Simulation summary

With RPBE//rev-vdW-DF2, we obtain for HF on Ir(111) (remark: the same calculation in rev-vdW-DF2 missed its lab check) an adsorption energy (negative if bound) of -0.03 eV. Calculations on gaseous PbI3⁺ (singlet, rearranged, cation of: lead triiodide) with ωB97X-D3(BJ) yield a zero-point energy of 0.045 eV. With B3LYP-D4/C-PCM, we obtain for the third transition state in the aqueous cleavage of the Si-O bond of SiF3-OSi(OH)3 (a cluster model of SiO2) by water (3 further explicit waters, in pure water, associative path; at this point: H transfer) a Si-O distance (bond to the leaving group) of 1.857 Å and a magnitude of the imaginary frequency of 566 cm-1. With r2SCAN + Boltzmann transport with a constant mean free path, we obtain for LiRuGa₂ (Fm3̄m) (r²SCAN geometry) (remark: this method missed its lab check; the mean Hall coefficient's sign depends on the scattering that is assumed) an ordinary weak-field Hall coefficient at 295 K (negative if electron-like) of -0.512 ×10⁻¹⁰ m³/C. With r2SCAN, we obtain for a Ga atom (bonded to 5 O; 3.63 Å from the defect) at an O vacancy holding one H (charge +1; as H on metal; the missing O was bonded to 1 In and 3 Zn; nearest metals Zn at 1.9 Å, Zn at 1.9 Å, Zn at 2.3 Å, In at 2.4 Å and Ga at 3.6 Å) in amorphous InGaZnO4 (cooled at 270 K/ps) (remark: not checked against measurements; a learned potential made the glass; without the cell's charged background, about 0.2 eV higher per unit of positive charge; with the core hole its sign may differ) an initial-state Ga 1s binding-energy shift (relative to its element's mean in the defect-free film) of -0.03 eV and an initial-state Ga 1s binding-energy shift (relative to the same atom without the defect) of 0.12 eV. Calculations on adsorbed B₂H₆ on clean AlN(101̄0) (coverage 1.08 per nm², reacted: 1 of its B on 1 N, 1 of its B on 1 Al, rearranged, and in the adsorbate 1 B-H bond opened) with rev-vdW-DF2//r2SCAN+rVV10 (remark: not checked against measurements; other products may be lower) yield a reactive adsorption energy from the gas (negative if exothermic) of -2.35 eV. With rev-vdW-DF2//r2SCAN+rVV10, we obtain for MoCl5 adsorbed on a full inhibitor layer of butanethiol (bound by BuSH + OH* → C4H9S* + H2O; 4.1 per nm²) on amorphous MoO₃ with an OH density of 4.1 nm⁻², as a model of native Mo oxide (cell footprint 1.46 nm²) (remark: not checked against measurements; one patch of a glass that a learned potential made) a molecular adsorption energy (negative if bound) of -0.69 eV. With transition-state theory on HSE06-D3(BJ)//r2SCAN+rVV10, we obtain for tetrakis(dimethylamido)hafnium adsorbed on a full inhibitor layer of methanesulfonic acid (bound by MeSO3H + OH* → CH3SO3* + H2O; 4.2 per nm²), less one molecule per cell, on amorphous HfO2 with 6.7 OH per nm² (1.19 nm² cell, gas at 10 Pa) (remark: not checked against measurements; one patch of a glass that a learned potential made; the reference layer relaxed to a lower form; with estimated vibrations) a log10 of the equilibrium fractional coverage by the intact molecule, ignoring reactions (250 °C) of -6.2. Calculations on gaseous RuBr(CO)3 (name: bromotricarbonylruthenium) with ωB97M-V//ωB97X-D3(BJ) yield a Br 4p share of the orbital emptied by vertical ionization of 49 %, a Ru 4d share of the orbital emptied by vertical ionization of 38 %, a O 2p share of the orbital emptied by vertical ionization of 6 %, a C 2p share of the orbital emptied by vertical ionization of 6 % and a root-mean-square radius of the orbital emptied by vertical ionization of 2.0 Å. Calculations on the dissociation of adsorbed CHNH₂ into adsorbed NH₂ and CH on the Al-terminated Al₃Ta(110) surface with RPBE//rev-vdW-DF2 yield an activation barrier from the adsorbed reactant of 0.65 eV. With optB88-vdW//rev-vdW-DF2, we obtain for H2 adsorbed on Al-terminated RuAl(100) precovered with 1.9 tmm per nm² (1.07 nm² cell, tmm: trimethylenemethane) (remark: the same calculation in rev-vdW-DF2 missed its lab check on clean surfaces) an adsorption energy (negative if bound) of -0.09 eV and a change in adsorption energy from the clean surface (positive if weaker) of -0.03 eV. Calculations on an In atom (bonded to 5 O; 3.09 Å from the defect) at an O vacancy holding one H (charge +1; as H on metal; the missing O was bonded to 1 In and 3 Zn; nearest metals Zn at 1.9 Å, Zn at 2.0 Å, Zn at 2.1 Å, Zn at 2.7 Å and In at 3.0 Å) in a-In-Zn-O (cation ratio In:Zn = 1:1) with r2SCAN (remark: such values missed their lab check, which had only other elements; a learned potential made the glass; includes a lasting rearrangement of the glass; the sign means little, as η is near 1) yield a quadrupole coupling C_Q of ¹¹⁵In of 204 MHz and a field-gradient asymmetry η of 0.93. Calculations on a WS₂ monolayer on a polar single-layer CuInP₂S₆ substrate (commensurate 2×2 on 1×1 cell with the polar layer strained, on reversal of that layer's dipole to point toward WS₂ instead of away) with HSE06-D3(BJ) on r2SCAN+rVV10 geometries (remark: not checked against measurements; probably too large, from the D3 term) yield a change in energy of -3.95 meV/Å². With RPBE//r2SCAN+rVV10, we obtain for the etch step *MoF4 + *F → MoF5(g) (the Mo is an adatom, and takes F from the terrace) on Mo(110) with its terrace covered by 8.0 F per nm² (simulation cell with a 1.12 nm² cross-section parallel to the surface) (remark: not checked against measurements; a higher saddle may lie on the way) an activation barrier of 0.47 eV. Calculations on polar orthorhombic (Pca21) ZrO2 with Sc on 6.25% of the cation sites and compensating vacancies on 1.56% of the O sites (clamped to the polar phase's (001) plane at -1% biaxial strain, in its own lowest orientation, one quasi-random Zr30Sc2O63 cell) with HSE06 on r2SCAN+rVV10 geometries (remark: not checked against measurements) yield a calculated band gap (counting any defect levels) of 4.92 eV. With HSE06, we obtain for H interstitial in a TiN(001)/monoclinic ZrO₂(010)/TiN(001) stack (distance to the outermost electrode plane 1.9 Å, interface 1, sheet density 9.2×10¹³ cm⁻²) (remark: one site in one model; the defect moves or rebonds away from this site) a number of Bader electrons that the electrode gains from the defect of -0.33 and a Bader charge of the H atom of -0.67 e. With r2SCAN, we obtain for a Ga atom (bonded to 4 O; to 5 O without the defect; 2.05 Å from the defect) at an O vacancy (charge +2; the missing O was bonded to 2 In, 1 Ga and 1 Zn; nearest metals Ga at 2.0 Å, In at 2.1 Å, In at 2.5 Å, Zn at 2.6 Å and Zn at 3.2 Å) in amorphous In-Ga-Zn oxide (In:Ga:Zn = 4:2:3) (remark: such values missed their lab check; a learned potential made the glass) a quadrupole coupling C_Q of ⁷¹Ga of 15.5 MHz and a field-gradient asymmetry η of 0.58. Calculations on the reaction Co(tmeda)* → Co* + tmeda* on Si-terminated CoSi2(111) precovered with 2.7 Co per nm² (1.12 nm² cell, tmeda: tetramethylethylenediamine) with harmonic transition-state theory on optB88-vdW//rev-vdW-DF2 (remark: the same calculation in rev-vdW-DF2 missed its lab check on clean surfaces' barriers; the barrier may be far too high, as the path may not begin at the reactant's lowest pose) yield a log10 of the forward rate constant in s⁻¹ (200 °C) of 1.3, a log10 of the forward rate constant in s⁻¹ (300 °C) of 3.5, a log10 of the forward rate constant in s⁻¹ (400 °C) of 5.0 and a log10 of the backward rate constant in s⁻¹ (300 °C, per site at unit coverages) of 3.9. With r2SCAN, we obtain for the jump of one solute Sb atom into a neighboring Ag vacancy in Ag (Fm-3m) (2.9 Å jump with fractional vector 0, 0.5, 0.5) (remark: not checked against measurements) an energy barrier of 0.49 eV. Calculations on a free-standing (0001) film of 10 cation layers cut from wurtzite (P63mc) GaN (2×2 cell, with 3 × (F⁻ added on the positive face and H⁺ added on the negative face) per 35 Å² cell) with LDA on r2SCAN+rVV10 geometries (remark: not checked against measurements; sensitive to the arrangement of H) yield a vacuum level at the polarization's positive face minus that at its negative face of 3.79 eV. Calculations on Zr(NMe2)4 adsorbed on bare Si(100), with buckled dimers (p(2×2)) (coverage 0.85 per nm², intact) with HSE06-D3//r2SCAN+rVV10 (remark: the same calculation in r2SCAN+rVV10 missed its lab check) yield an adsorption energy (negative if bound) of -4.52 eV. With ωB97M-V/SMD//B3LYP-D4, we obtain for H₂O₂-mediated oxidation of the SiGe model compound GeH(SiH₃)₂–H at the Ge–H bond in water (oxidation by a one-step mechanism, 1 mol dm⁻³ etchant, 3 explicit water molecules added) (remark: this method missed its lab check; probably too high, as this functional overestimates saddles with a long O-O bond) a Gibbs energy of the transition state relative to the separated reactants (Ge-O forms, H-O forms, Ge-H breaks, O-O breaks and 4 H transfers, 25 °C) of 163.7 kJ/mol. With rev-vdW-DF2, we obtain for Ru(tmm) adsorbed on Ru(0001) precovered with 11.8 O per nm² (1.02 nm² cell, tmm: trimethylenemethane) a shortest bond from adsorbate Ru to surface Ru of 2.54 Å, a longest Ru-C bond length within the adsorbate of 2.23 Å and a longest C-C bond length within the adsorbate of 1.44 Å. With B3LYP-D4/C-PCM, we obtain for the first transition state in the aqueous cleavage of the B-O bond of B(OH)2-OSi(OH)3 (a cluster model of borosilicate glass) by HF2⁻ with NH4⁺ (3 further explicit waters, etchant at 1 mol/L, its parts already together, associative path; at this point: B-F forms) a B-O distance (bond to the leaving group) of 1.391 Å, a magnitude of the imaginary frequency of 252 cm-1, a B-F distance (forming bond) of 1.952 Å and an angle between the forming bond and the bond to the leaving group of 100 degrees. With rev-vdW-DF2, we obtain for the reaction CH3CH* → CH3* + CH* on Si-terminated HfSi(210) (axes b < c < a) (remark: not checked against measurements) a reaction energy (each species adsorbed separately) of 0.56 eV. Calculations on an H atom (of a hydroxyl; nearest O at 0.969 and 2.45 Å; its O has Zn at 2.25 Å (which has 5 O), In at 2.33 Å (6 O), In at 2.48 Å (5 O)) at interstitial H (charge +1; as a hydroxyl; nearest metals Zn at 2.6 Å, In at 2.8 Å, Zn at 2.8 Å, In at 2.9 Å and Ga at 3.0 Å) in amorphous In-Ga-Zn-O (In:Ga:Zn = 5:1:3) with LAK on r2SCAN geometries (remark: such values missed their lab check, which had only other elements; a learned potential made the glass; includes a lasting rearrangement of the glass) yield a quadrupole coupling C_Q of ²H of 0.299 MHz and a field-gradient asymmetry η of 0.02. Calculations on the aqueous cleavage of the Si-B bond of Si(OH)3-BH3⁻ (a cluster model of boron-doped silicon) by OH⁻ (dissociative route in 1 M etchant with 3 extra explicit solvent waters) with PBE0-D3(BJ)/SMD//B3LYP-D4 (remark: this method missed its lab check; continuum solvation is poor at so high a charge) yield a Gibbs energy of the reactant complex relative to the separated reactants (25 °C) of 12.9 kJ/mol, a Gibbs energy of the first transition state relative to the separated reactants (Si-B breaks and 2 H transfers, 25 °C) of 125.6 kJ/mol, a Gibbs energy of the intermediate relative to the separated reactants (with the bond broken and nothing in its place, 25 °C) of 33.3 kJ/mol, a Gibbs energy of the second transition state relative to the separated reactants (Si-O forms, 25 °C) of 67.4 kJ/mol and a Gibbs energy of the product complex relative to the separated reactants (25 °C) of -93.7 kJ/mol. Calculations on the pre-reactive complex for gas-phase ligand exchange between AlF₃ and SiH₂Cl₂ to form AlClF₂ and SiH₂ClF (spin singlet) with ωB97X-D3(BJ) yield a Al-F distance (bond that the reaction breaks) of 1.67 Å, a Al-F Mayer bond order (bond that the reaction breaks) of 0.97, a Si-Cl distance (bond that the reaction breaks) of 2.13 Å, a Si-Cl Mayer bond order (bond that the reaction breaks) of 0.90, a Al-Cl distance (bond that the reaction forms) of 2.38 Å and a Al-Cl Mayer bond order (bond that the reaction forms) of 0.48. Calculations on the gas-phase dissociation TiEtCl3 → TiCl3 + C2H5 with ωB97M-V//ωB97X-D3(BJ) (remark: not checked against measurements) yield a bond dissociation energy at 0 K of 1.99 eV. With HSE06 on r2SCAN geometries, we obtain for an O atom (bonded to 3 Ga; 3.90 Å from the defect) at an O vacancy (charge +2; the missing O was bonded to 3 Ga; nearest metals Ga at 2.3 Å, Ga at 2.4 Å, Ga at 2.7 Å, Ga at 3.0 Å and Ga at 3.3 Å) in amorphous Ga2O3 (remark: such values missed their lab check; a learned potential made the glass) a quadrupole coupling C_Q of ¹⁷O of -5.90 MHz. Calculations on the reactant complex of the gas-phase abstraction Ru(PhEt)(chd) + CH3 → Ru(cyclo[CH2CHCHCHCHCH])(PhEt) + CH4 (doublet; PhEt: ethylbenzene, chd: 1,3-cyclohexadiene) with ωB97X-D3(BJ) yield a C-H distance (bond that the reaction breaks) of 1.10 Å, a C-H Mayer bond order (bond that the reaction breaks) of 0.94, a C-H distance (bond that the reaction forms) of 3.16 Å and a C-H Mayer bond order (bond that the reaction forms) of 0.00. With r2SCAN+rVV10, we obtain for one CH4 molecule in amorphous SiOCN (hydrogen content 11 at.%, cell composition Si₄₀O₄₀N₁₈C₁₀H₁₄) (at one cell's bottleneck, in a ring of 8 Si, 1 C, 2 N and 5 O atoms, centred 2.04 Å from the nearest atom of the undisturbed glass, closest contact H to H 1.89 Å, at the transition state) (remark: the glass is a bond-switching model) a harmonic wavenumber of the guest with the glass held still (13th highest mode) of 270 cm-1 and a harmonic wavenumber of the guest with the glass held still (14th highest mode) of 240 cm-1.